amorphous InGaZnO₄ quenched at 270 K/ps, O atom (bonded to 3 Ga at 1.86 to 1.91 Å), defect-free, quenched sample 2
functional: HSE06 on r2SCAN geometries
remark: such values missed their lab check; a learned potential made the glass
quadrupole coupling C_Q of ¹⁷O: 5.50 MHz